Computed values

According to rMS-RPBEl, SrCaPtAl [R3m] has a density of states within about 0.4 eV of the Fermi level of 0.754 states/eV per atom. At the LDA level, the vanadium iron antimonide VFeSb [P63/mmc] (remark: doubtful) shows a largest spin moment on one atom of 0.020 μB. According to r2SCAN, neutral interstitial H (H_i) in rutile-type zirconium(IV) oxide [P42/mnm] (24 atoms per supercell) has a largest shift of a host atom of 0.342 Å. According to HSE06, the (010) face of magnesium cadmium mercury sulfide MgCdHgS3 [Imm2] (film thickness 6.2 Å) has a theoretical smallest direct gap of 2.486 eV.